Simulation summary

BeAg2SiC2 [P-6m2]; LDA; electronic DOS in a window of about ±0.2 eV centered on the Fermi energy 0.276 states/eV per atom
ordered Mg0.5Zn0.5Te [P3m1]; PBE; formation energy -0.7 eV/atom